Task: estimate the HSE06 result for AcNO5H2 (P21, no. 4).
Answer: calculated layer band gap 5.84 eV

Task: estimate the r²SCAN+rVV10 result for Pt3CoO8 (R-3m, no. 166).
Answer: calculated layer band gap 0.58 eV, calculated layer least direct gap within one spin 0.62 eV and calculated layer band gap with spin-orbit coupling 0.51 eV

Q: What does r²SCAN+rVV10 give for TiTe2 (P-3m1, no. 164)?
A: The calculated layer band gap is 0.00 eV.

Q: What does r²SCAN+rVV10 give for P2TeS8 (C2/m, no. 12)?
A: The calculated layer band gap is 1.16 eV and the calculated layer band gap with spin-orbit coupling is 1.09 eV.